Computed values

- LaZnGeF (space group P4/nmm): DFT-r2SCAN R(450 nm) 48 %, R(550 nm) 49 %, R(633 nm) 44 %, R(650 nm) 43 %
- Bi2CrK3Se6 (space group #12): r2SCAN+rVV10 magnetic moment 0.0 Bohr magnetons per atom